{"compound": "Ca3Mo2O7", "space_group": "Cc", "method": "r2SCAN+U, Reuss's bound at 300 K", "Reuss-averaged bulk modulus at room temperature from r2SCAN with a Hubbard U correction [GPa]": 148.9}
{"compound": "TiVTc2", "space_group": "P4/mmm", "method": "r2SCAN with the coupling to phonons", "γ (r2SCAN, with SOC correction if any) [mJ/(mol K²)]": 8.24}
{"compound": "CsHgScSe3", "space_group": "P3m1", "method": "HSEsol, of the electrons alone, at long wavelengths", "birefringence magnitude": 0.139, "optical refractive index": 2.528}
{"compound": "CuSbTe2", "space_group": "Pnma", "system": "temperature: 600, carriers: holes, doping: 19", "method": "AMSET, without screening, in r2SCAN with spin-orbit coupling", "AMSET hole drift mobility at T = 600 K [cm² V⁻¹ s⁻¹]": 12, "S (AMSET, p = 10¹⁹ cm⁻³, T = 600 K) [μV K⁻¹]": 120, "p-type PF_max (AMSET, 600 K) [μW/(cm K²)]": 16.8}